Computed values

RuCoGaSi (F4̄3m), neutral V_Co, 32-atom cell by HSE06 → N(E) within ~0.4 eV of EF 0.213 states/eV per atom
Sc₄InGeC₂ (P6̄m2) by r²SCAN → unit-cell edge length a 3.334 angstrom, c-axis lattice parameter 14.63 angstrom, crystallographic density Dx 4.614 g/cm3, mean nearest-neighbour distance 2.486 angstrom, minimum atomic pair distance r_min 2.274 angstrom
Cs₄Pd₂TeSe₃ (Pm) by HSE06 → average distance between Te and its 2 nearest neighbours 2.610 angstrom, average distance between Se and its 2 nearest neighbours 2.521 angstrom
Nb₂VAu (P4/mmm), (110) surface, 6.8 Å film by HISS → calculated bandgap 0.00 eV
Nb₄W₂Mo₃ (P3̄m1), (112̄0) surface, 6.8 Å film by r²SCAN → mean nearest-neighbour distance 2.706 angstrom, film thickness t from the outermost nuclear positions 4.548 angstrom, minimum atomic pair distance r_min 2.654 angstrom
Cs2TlMnCl6 (Fm-3m), neutral Tl-on-Cs antisite, 40-atom cell, from the pure elements by r²SCAN → defect formation enthalpy ΔHf 2.62 eV
TiPdAl (P6₃/mmc), (101̄0) surface, 11.5 Å film by r²SCAN → mean nearest-neighbour distance 2.542 angstrom, film thickness t from the outermost nuclear positions 10.31 angstrom, minimum atomic pair distance r_min 2.440 angstrom
Ca₆Ta₆W₂N₁₅Cl (R3m) by SCAN+rVV10 → N(E) within ~0.4 eV of EF 0.369 states/eV per atom
Fe4Rh5Cu (P4/mmm) by HISS → calculated bandgap 0.00 eV
MoO3-II (P21/m), Y substituting for Mo, 1 in 8 by rVV10 → total spin moment ms of the cell 3 μB, largest local spin magnetic moment μ_spin 1.421 μB
Cr3Si-type Mo₃Sn, Cr_Mo, 1 in 24 by PBEsol → ΔE_sub 0.45 eV
In₂GeS (I4̄2d) by r²SCAN → volume per atom 27.8 Å³ per atom
Cu₂TeSe₃ (Cc), (010) surface, 5.7 Å film by HSE12 → calculated bandgap 1.06 eV
Mg₄TiPt₅ (P4/mmm) by HSE06 (remark: doubtful: it includes the strain energy of another functional's geometry) → E_f -0.99 eV per atom
PtZnIn (F4̄3m) by TM (remark: doubtful: it includes the strain energy of another functional's geometry) → E_f -0.30 eV per atom
InPd4Sb3, (010) film, about 11 Å thick (on the ordered crystal's own axes) by PBEsol (remark: doubtful: the cells may differ in a second way, such as a distortion that only some of them made, so their differences needn't come from the stated change) → N(E) within ~0.2 eV of EF 0.658 states/eV per atom